First-principles data

AgInSn [#99] (at a pressure of 4 GPa) was studied in DFT-PBEsol, where its volume per atom equals 21.2 Å³ per atom.
La2Pd4Al3Si [#115] was studied in hybrid DFT (HSE06) (remark: doubtful), where its DOS near EF (about ±0.2 eV) equals 0.484 states/eV per atom.
Co3Ni3In2 [#160] was studied in DFT-PBEsol, where its theoretical energy gap equals 0.00 eV.
Sr10N4SeS3 [#1] was studied in MS0, where its me* equals 0.33 mₑ.
4H-ZnS [P63mc] (+1% biaxial strain in the (11-20) plane, other dimensions held) was studied in hybrid DFT (HSE06), where its mean nearest-neighbor separation equals 2.362 angstrom, its shortest S–neighbor distance in the first coordination shell equals 2.362 angstrom and its maximum distance from S to its first-shell neighbors equals 2.374 angstrom.
Ta4AuC2Sb [P-6m2] was studied in DFT (r2SCAN), where its volume per atom equals 15.3 Å³ per atom.
AuCo2Sn2 [Pmma] (on the lattice of CuCo2Sn2) was studied in DFT-PBEsol, where its magnetization M equals 0.07 μB per atom.
SnGeSi2O8 [Pm] was studied in rigid-ion Morse (force field), where its lowest zone-centre optic mode frequency (negative when imaginary) equals -99.73 cm^-1.
Mo4Te7Se [Cm] was studied in rev-vdW-DF2 (remark: doubtful), where its me* equals 0.53 mₑ.
Co4As4Te3Se [#146] (at the lattice parameters of Ir4As4Te3Se) was studied in B3PW91, where its theoretical energy gap equals 1.35 eV.
Within DFT (LDA), LiCu2F4 [#227] is found to have a DOS near EF (about ±0.4 eV) of 0.878 states/eV per atom, a spin polarization near EF of -73.69 % and a maximum spin magnetic moment on a single atom of 0.409 Bohr magnetons.
SbGa3Se4Te2 [Cm] was studied in DFT (r2SCAN), where its theoretical energy gap equals 0.93 eV.
Within WC, InYAl2N4 [#156] (biaxial ε∥ = +1.5%, (0001) plane) is found to have a theoretical direct band gap of 1.315 eV.
Within DFT-PBEsol, DyHO2 [P21/m] is found to have a cell parameter a of 4.264 angstrom, a b lattice parameter of 3.614 angstrom, a c lattice constant of 5.929 angstrom, a mass per unit volume of 7.498 g/cm^3, a mean nearest-neighbor separation of 1.617 angstrom and a conventional unit-cell parameter β of 108.6 degrees. In experiments on it, the density is 7170 kg/m³, or 7.17 g/cm³ (monoclinic).
KBi2NbSe6 [#12] was studied in DFT-PBEsol, where its cell parameter a equals 15.97 angstrom, its b lattice parameter equals 7.020 angstrom, its c lattice constant equals 10.99 angstrom, its mass per unit volume equals 5.851 g/cm^3, its mean nearest-neighbor separation equals 2.660 angstrom and its conventional unit-cell parameter β equals 109.4 degrees.
NbRhCoCu [#216] was studied in hybrid DFT (HSE06), where its formation energy from the elements equals -0.11 eV per atom.